Ca3MgNb2N6 (P1) by MS1 (remark: doubtful: this method may have relaxed the cell to another structure than the given one) → conduction-band effective mass 2.04 m_e
orthorhombic AgBC4P2N2 (Cmm2) by GGA-PBEsol (remark: doubtful) → conduction-band effective mass 3.04 m_e
tetragonal CuCs2BrCl6 (I4/mmm) by LDA → conduction-band effective mass 0.30 m_e
rhombohedral Sb2S2Te (R3m) by rVV10 → conduction-band effective mass 0.48 m_e
rhombohedral BaLi4As2 (R-3m) by r²SCAN → conduction-band effective mass 0.44 m_e
SiBiTe3 (P-31m) by BEEF-vdW → conduction-band effective mass 0.15 m_e
Mg2AgGaS4 (I-42m) by LDA → conduction-band effective mass 0.20 m_e
rhombohedral Al2B2P3Sb (R3m) by HSE → conduction-band effective mass 0.36 m_e
orthorhombic BiYO2Se (Cmcm) by r²SCAN → conduction-band effective mass 0.59 m_e
orthorhombic HgSe (mercuric selenide) (Pnma), 2D form, 3-layer-thick film by rev-vdW-DF2 → conduction-band effective mass 0.14 m_e
tetragonal Ba6SbAsCl2Br4 (I4/mmm) by r²SCAN → conduction-band effective mass 0.41 m_e
KLiTe (P4/nmm) by GGA-PBEsol → conduction-band effective mass 0.24 m_e
InAl4As3Sb2 (Imm2) by GGA-PBEsol → conduction-band effective mass 0.09 m_e
Cu2AgTaSSe3 (Cm) by r²SCAN → conduction-band effective mass 1.08 m_e
tetragonal Mg2SeTe (P4/mmm) by mBEEF → conduction-band effective mass 0.26 m_e
orthorhombic ZnCu2SiS3Se (Ama2) by GGA-PBEsol → conduction-band effective mass 0.17 m_e
orthorhombic In3Al2GaP3Sb3 (Pmm2) by r²SCAN → conduction-band effective mass 0.09 m_e
W3TeO12 (R-3) by r²SCAN (remark: doubtful) → conduction-band effective mass 0.72 m_e
tetragonal Ca4GeTe5 (I4) by TASK (remark: doubtful) → conduction-band effective mass 0.31 m_e
KCuS (Pnma) by GGA-PBEsol → conduction-band effective mass 0.50 m_e
monoclinic WMoBi4O12 (Cm) by GGA-PBEsol (remark: doubtful) → conduction-band effective mass 3.42 m_e
monoclinic Bi5SbTe9 (Cm) by r2SCAN+D3(BJ) → conduction-band effective mass 0.13 m_e
Cd5S4Se (I-4) by LDA → conduction-band effective mass 0.07 m_e
Sn4SSe7 (Cm), sheet, 1 layer by HSE06+D3(BJ) (remark: doubtful) → conduction-band effective mass 0.32 m_e